Simulation summary

With HSE06 ΔSCF on r²SCAN+rVV10 geometries, we obtain for a surface Y atom (bonded to 5 O, and to O of the adsorbate; 1.4 Å below the adsorbate-free surface's top heavy atom; one of 3 alike) beside reacted HCOOH (split into CHO2 (on Y) and H (on O)) on fluorinated (111)-oriented bixbyite Y₂O₃ surface with 3.1 μ-F per nm² (coverage 0.52 per nm²) (remark: its lab check passed, but had no case like this; its calibration, in a metal, may not carry over; other products may be lower; less sure for a transition metal in a compound) a BE(Y 3d5/2) relative to E_vac of the surface prior to adsorption (single-line experimental calibration) of 161.64 eV.